Simulation summary

crystal, symmetry, case, method, remark, surface energy [J/m²]
orthorhombic GdScO₃ (gadolinium scandate), "Pnma, no. 62", "(001)-oriented surface, thickness t = 5.4 Å", r2SCAN meta-GGA, doubtful: it includes the strain energy of another functional's geometry, 1.50